| Crystal | Space group | Case | Method | Remark | Result |
|---|---|---|---|---|---|
| ZnSn2N | P6_3/mmc | in the Ti2ZnN lattice | hybrid DFT (HSE06) | without LO-TO splitting | ω_max(Γ) 376 cm⁻¹ |
| Zn2MgSe3 | P3m1 | - | DFT (PBEsol) | - | electron band mass 0.11 m_e |
| NbTiSiC | P-6m2 | in the TiNbGaC lattice | hybrid DFT (HSE06) | - | calculated electronic band gap 0.0 eV |
| ordered Ga0.25Al0.5In0.25P0.25As0.75 | Pm | - | hybrid DFT (HSE06) | - | cell volume per atom 24 A^3/atom |
| ordered Ga0.5Al0.5BSb2 | Pmm2 | (001) in-plane biaxial strain of +2% | DFT (PBEsol) | without LO-TO splitting | ω_max(Γ) 496 cm⁻¹ |
| ScGaCs2O4 | P2/m | - | DFT-LDA | - | one-third of the trace of the high-frequency dielectric tensor 4.753; static refractive index n(0) averaged over directions 2.180 |
| Ag2CdGeS4 | I-4 | +2.25% biaxial strain in the (001) plane | DFT (PBEsol) | - | energy difference ΔE with respect to the unstrained lattice 3.442 meV/atom; ⟨σ∥⟩ (tension positive) 1.091 GPa |
| ScAsO4 (scandium arsenate) | Cmmm | - | PET-OMAD-S (machine-learned potential) | - | G_VRH 100.3 GPa; polycrystalline Young's modulus (Hill) 255.6 GPa; Poisson's ratio νH in the Hill approximation 0.274; longitudinal wave speed cL in a polycrystal 8.244 km s⁻¹; polycrystalline transverse sound velocity 4.603 km s⁻¹; Debye temperature from elastic constants 691.4 K |
| Ga5AlP2As4 | R3 | - | DFT-LDA | - | E_form -0.4 eV/atom |
| InAuTi | F-43m | (001) in-plane biaxial strain of +2% | mTASK | - | calculated smallest direct gap 1.082 eV |
| Ru3WMo4 | P4/mmm | - | DFT (r2SCAN) | - | E_form 0.2 eV/atom |
| Bi3SbS4Te2 | Pm | - | r2SCAN+D3(BJ) | doubtful | one-third of the trace of the high-frequency dielectric tensor 16.23; static refractive index n(0) averaged over directions 4.029 |
| ordered Mg0.25Cd0.5Hg0.25S | Amm2 | - | HSE03 | - | calculated electronic band gap 1.7 eV |
| ZnPd3O6 | Cmmm | - | DFT (r2SCAN) | doubtful: the gap is so narrow that the bands may be inverted | hole effective mass (harmonic mean over directions) 1.260 m_e |
| Ba2SeH2 | P-3m1 | - | DFT (PBEsol) | without LO-TO splitting | ω_max(Γ) 738 cm⁻¹ |
| TaScMg2O6 | R3 | (0001) in-plane biaxial strain of -0.75% | DFT (r2SCAN) | - | strain component in the direction normal to (0001) 0.546 % |